LaNiRhIn2 intermetallic (No. 129) / r²SCAN / plasma frequency: 3.53 eV / rms Fermi velocity: 4.19 ×10⁵ m/s / resistivity times mean free path: 17.9 ×10⁻¹⁶ Ω m² / lowest plasma frequency: 2.98 eV / highest plasma frequency: 3.77 eV / resistivity times mean free path along best axis: 15.6 ×10⁻¹⁶ Ω m²
Ac2CuUS6 (C2/m) / r²SCAN / distance to the next valence band of its spin: 0.05 eV
calcium cerium nitride (CaCeN2) (No. 166) / r2SCAN shifted to the HSE06 gap / refractive index at long wavelengths: 2.74 / electronic permittivity: 7.50 / refractive index at 589 nm: 3.15 / birefringence at long wavelengths: 0.257 / birefringence at 589 nm: 0.405 / onset of direct absorption at 1 per μm: 2.47 eV
magnesium silicide (Mg9Si5) (No. 167) / r²SCAN / elastic constant (C11): 139 GPa / elastic constant (C12): 31.6 GPa / elastic constant (C13): 19.5 GPa / elastic constant (C33): 140 GPa / elastic constant (C44): 28.4 GPa / elastic constant (C14): 3.0 GPa
AuY4Se2S (No. 10) / r²SCAN / reflectance (450 nm): 31 % / reflectance (550 nm): 36 % / reflectance (633 nm): 38 % / reflectance (650 nm): 39 %
cesium rubidium uranium fluoride (Cs2RbUF8) (No. 119) / r2SCAN+U shifted to the HSE06 gap / onset of direct absorption at 1 per μm: 5.67 eV / theoretical onset above band gap: 2.28 eV / onset of direct absorption at 10 per μm: 5.72 eV / direct absorption at 589 nm: 0.00 per μm / efficiency of an ideal solar cell 0.5 μm thick by direct absorption: 0.1 %
FeMg3Si2O8 (No. 14) / r2SCAN+U / elastic constant (C44): 65.2 GPa / elastic constant (C55): 68.4 GPa / elastic constant (C66): 79.4 GPa / elastic constant (C15): 0.9 GPa / elastic constant (C25): -2.5 GPa / elastic constant (C35): -3.4 GPa
TaPd7Pt4 intermetallic (No. 2) / r²SCAN / electrons per atom (filled shells, Ta 5d): 3.6 / band centre from the Fermi level (filled shells, Ta 5d): -3.67 eV / electrons per atom (filled shells, Pd 4d): 9.3 / band centre from the Fermi level (filled shells, Pd 4d): -2.84 eV / electrons per atom (filled shells, Pt 5d): 9.0 / band centre from the Fermi level (filled shells, Pt 5d): -3.22 eV
Rb2YInCl6 (P21/c) / r2SCAN+rVV10 / electron effective mass: 1.10 m_e
strontium vanadium oxide (SrV3O7) (No. 59) / r2SCAN+U / electrons per atom (filled shells, V 3d): 3.0 / band centre from the valence band top (filled shells, V 3d): -3.56 eV / electrons per atom (filled shells, O 2p): 4.9 / band centre from the valence band top (filled shells, O 2p): -4.03 eV
bismuth palladium gold oxide (Bi2PdAuO6) (No. 14) / r²SCAN / field gradient Vzz (Bi): -19.1 ×10²¹ V/m² / field gradient's asymmetry (Bi): 0.68 / quadrupole coupling size (Bi): 195 MHz / highest NQR line (Bi): 31.2 MHz
Sr6SbSe4 (Cmcm) / r2SCAN+rVV10 / nearest neighbours (Sr–Se): 3.04 Å / nearest neighbours (Sr–Sb): 3.31 Å
BaNb2O3(PO4)2 (R-3m) / r²SCAN / mean Bader basin volume (Ba): 25.0 Å³ / mean Bader basin volume (Nb): 8.9 Å³ / mean Bader basin volume (P): 2.9 Å³ / mean Bader basin volume (O): 16.3 Å³
Heusler SnMnNi2, 119Sn Mössbauer spectroscopy / r²SCAN / isomer shift against CaSnO3 or SnO2 (Sn): 1.26 mm/s / quadrupole splitting (Sn): 0.00 mm/s
PdGaSi (F-43m) / r²SCAN / absorption of a small sphere in water (400 to 700 nm): 16 μm²/μm³ / absorption of a small sphere in water (700 to 1350 nm): 6.0 μm²/μm³
CaLaPt4Sn2 intermetallic (No. 187) / r²SCAN / nearest neighbours (Pt–Sn): 2.72 Å / nearest neighbours (Ca–Pt): 3.06 Å / nearest neighbours (La–Pt): 3.11 Å